DFT results

vdW-DF-C09 gives the (10-11) rhombohedral FeRh4Si2 surface (R-3m) (10.4 Å slab) a magnetic moment of 0.59 μB per atom.
DFT-LDA gives W substituting for Ag in phi-AgIn2 (I4/mcm) (1 in 8) a density of states within about 0.4 eV of the Fermi level of 0.503 states/eV per atom.
MGGAC gives Pb substituting for Ga (site 3 of 3) in Ba2MgGa4Al3 (C222) (1 in 12) a density of states within about 0.4 eV of the Fermi level of 0.246 states/eV per atom.
PBEsol+DMFT gives an O atom occupying a C lattice site (site 4 of 6) in trigonal Ti2Ta2AlC3 (P3m1) (x_O = 4.17%) a largest lasting moment of a d shell in the paramagnet of 0.084 μB and a largest instantaneous moment of a d shell of 1.553 μB.
DFT (r2SCAN) gives the (110) tetragonal ScTi4Ir5 surface (P4/mmm) (8.3 Å slab) a work function of 4.35 eV.
DFT (PBEsol) gives the (11-20) trigonal Rb2YScS4 surface (P-3m1) (3.9 Å slab) a surface energy of 0.42 J/m².
r2SCAN+D3(BJ) gives a neutral Zr-on-I antisite in ZrIBr2 (Amm2) (32-atom cell, from the pure elements) a formation energy of 5.66 eV.
DFT (r2SCAN) gives a Fe atom occupying a Ga lattice site in Cr2GaC MAX phase (site fraction 1/8) (remark: doubtful) a density of states within about 0.4 eV of the Fermi level of 0.614 states/eV per atom, a spin polarisation near the Fermi level of 17.06 %, a net spin moment of the cell of 14.31 μB and a largest spin moment on one atom of 3.303 μB.